{"compound": "InMe3 adsorbed on bare W(110)", "system": "coverage 0.88 per nm², reacted: split into InCH3 (on W) and 2 × CH3 (on W), 2 In-C bonds opened", "method": "rev-vdW-DF2", "length of the shortest adsorbate-to-surface In-W bond [Å]": 2.81}